1. cubic magnesium arsenide (Mg₃As₂) (No. 224): PBEsol CBM effective mass 0.08 m_e
2. beta-gallium(II) sulfide (No. 194), free-standing 2D crystal, 2 monolayers: r2SCAN+D3(BJ) CBM effective mass 0.51 m_e
3. monoclinic Ge₈SSe₅Te₂ (No. 6): rev-vdW-DF2 CBM effective mass 0.22 m_e
4. tetragonal Li₂Zn₂AsP (No. 115): RPBE CBM effective mass 0.08 m_e
5. monoclinic Cd₃ZnSeSTe₂ (No. 8): PBEsol CBM effective mass 0.06 m_e
6. hexagonal indium monotelluride (InTe) (No. 187), free-standing 2D crystal, 1L nanosheet: PBE+D3(BJ) (remark: doubtful) CBM effective mass 0.15 m_e
7. orthorhombic Pb₄Sn₂S₄TeSe (No. 38): LDA CBM effective mass 0.41 m_e
8. tetragonal Ta₂SnGeO₈ (No. 82): PBE (remark: doubtful) CBM effective mass 1.00 m_e